DFT results

| Compound | Space group | Case | Method | Remark | Result |
|---|---|---|---|---|---|
| Mn4Pt3Co2 | C2/m | - | TM | - | average DOS within approximately ±0.4 eV of the Fermi level 1.050 states/eV per atom; spin polarization P close to the Fermi level 29.36 %; highest spin magnetic moment among all atomic sites 3.278 Bohr magnetons |
| CaNiN | P42/mmc | Pd substituting for Ni, 25% Pd | HISS | - | average DOS within approximately ±0.4 eV of the Fermi level 0.362 states/eV per atom |
| Mo2TiHfN2 | Pm | - | HISS | - | average DOS within approximately ±0.4 eV of the Fermi level 0.326 states/eV per atom |
| TaMo2VS8 | P3m1 | - | HSE06+D3(BJ) | doubtful | average DOS within approximately ±0.4 eV of the Fermi level 0.156 states/eV per atom; spin polarization P close to the Fermi level 6.64 % |
| VZrHf5N7 | R3m | C substituting for N (site 5 of 7), 4.76% C | GGA-PBEsol | doubtful | average DOS within approximately ±0.4 eV of the Fermi level 0.367 states/eV per atom; spin polarization P close to the Fermi level 4.33 %; net spin magnetisation per cell 0.400 Bohr magnetons; highest spin magnetic moment among all atomic sites 0.979 Bohr magnetons |
| Ta2PdSe6 | C2/m | neutral Pd vacancy, 45-atom cell | r2SCAN-L | - | average DOS within approximately ±0.4 eV of the Fermi level 0.269 states/eV per atom |
| YRh2B2C | Fmmm | - | r2SCAN meta-GGA | - | average DOS within approximately ±0.4 eV of the Fermi level 0.340 states/eV per atom |
| D03 Mg3Y | Fm-3m | - | mBEEF | - | average DOS within approximately ±0.4 eV of the Fermi level 0.420 states/eV per atom |